Calculated properties

## LaSe<sub>2</sub>Br<sub>2</sub> (P-1)
r²SCAN+rVV10 results
effective hole mass m<sub>h</sub> parallel to [011]: 0.23 m0

## NH<sub>4</sub>WCl<sub>6</sub> (C2/c)
r²SCAN+U+rVV10 results
hole effective mass along a: 4.5 m0
hole effective mass along b: 6.4 m0
hole effective mass m<sub>h</sub>* normal to the (001) plane: 50 m0